Compound, Symmetry, Case, Theory, Remark, "m_loc(W), q = -1, PAW-sphere projection [μB]"
Al7BN8, Cm, "point defect W(Al), an ordered alloy, on the 4b site with 4 N neighbours at a mean 1.90 Å", DFT (r2SCAN), the spin is unsure, 1.36